Simulation summary

| Compound | Symmetry | Case | measured | Theory | Remark | Conduction-band effective mass [m_e] |
|---|---|---|---|---|---|---|
| cadmium telluride (CdTe) | - | at a pressure of 4 GPa | CdTe (F-43m) at ambient pressure: electron mass = 0.096 m_e (298 K, density-of-states) | PW91 | - | 0.07 |
| zinc blende BP | - | biaxial ε_∥ = +2.4%, (001) plane | unstrained BP (zincblende, F-43m): electron mass = 0.67 m_e (300 K) | PBEsol | - | 0.31 |
| rhombohedral sodium scandium selenide (NaScSe2) | No. 166 | - | - | rSCAN | - | 0.65 |
| orthorhombic B3PAsSb | No. 44 | - | - | TPSS | - | 0.33 |
| rhombohedral lithium platinum oxide (Li8PtO6) | No. 148 | - | - | GLLB-SC | - | 2.86 |
| gallium phosphide (GaP) | - | (001) biaxial strain, ε_∥ = +1.6%, ε_⊥ = 0 | GaP (F-43m): electron mass = 0.25 m_e (n-type, cyclotron mass, B along [100], pulsed-field cyclotron resonance) | AM05 | - | 0.33 |
| rhombohedral AlBNAs | No. 160 | - | - | LDA | doubtful: the gap is so narrow that the bands may be inverted | 0.35 |
| rock-salt KCl | Fm-3m | at 2 GPa | KCl (Fm-3m) at ambient pressure: electron mass = 0.922 m_e (polaron mass, cyclotron resonance) | r²SCAN+D3(BJ) | - | 0.43 |